Task: estimate the transition-state theory on rev-vdW-DF2//r2SCAN+rVV10 result for the reaction OH* + MeSO3H → O3SMe* + H2O (MeSO3H = methanesulfonic acid) on methylated amorphous SiO2 (a model of SiOCH), with 2.8 Si-CH3 and 1.4 OH per nm² (1.45 nm² cell, gas at 10 Pa) (remark: not checked against measurements; one patch of a glass that a learned potential made; the slab may have a lower form).
Answer: Arrhenius activation energy for product desorption into the gas phase at 250 °C 0.26 eV and log10 of the desorption rate constant of the gaseous product in s⁻¹ at 250 °C 11.7